First-principles data

- Sc2HfZn8 (C2/m): r²SCAN volumetric mass density 7.40 g/cm³
- BaSrRhIn (R3m): r²SCAN+rVV10 (remark: elastically unstable) volumetric mass density 4.82 g/cm³
- Al₂Rh₂FeMnTi₂ (P4̄m2): r²SCAN volumetric mass density 7.27 g/cm³
- calcium fluorovanadate (P1̄): r²SCAN volumetric mass density 3.32 g/cm³
- Sn₃AgPt₄Sr₂ (P4̄m2): r²SCAN volumetric mass density 10.3 g/cm³
- Bi₃OSe₃ (P6₃/m): r²SCAN+rVV10 volumetric mass density 7.46 g/cm³
- BiRhIrO6 (P42nm): r²SCAN volumetric mass density 9.31 g/cm³
- SnAuRhNi (F4̄3m): r²SCAN (remark: elastically unstable) volumetric mass density 12.9 g/cm³